First-principles data

We ran HSE06-D3(BJ)//r2SCAN+rVV10 on the reaction O-H* + HfCp(OMe)3 → O-Hf(C5H5)(OMe)2* + MeOH (HfCp(OMe)3 = (cyclopentadienyl)trimethoxohafnium) at a full inhibitor layer of (dimethylamino)trimethylsilane (bound by SiMe3(NMe2) + H* → SiC3H9* + C2H7N; 2.5 per nm²), less one molecule per cell, on OH-terminated amorphous HfO₂ (6.7 OH nm⁻²) (simulation cell cross-section 1.19 nm²) (remark: not checked against measurements; one patch of a glass that a learned potential made) and found that its energy of the transition state with respect to the separated reactants is -0.84 eV, its activation energy from the adsorbed state is 0.84 eV, its TS energy on the inhibited surface relative to that on the uninhibited surface, each at its best site is 1.09 eV and its ΔE, separated reactants → separated products is -0.44 eV.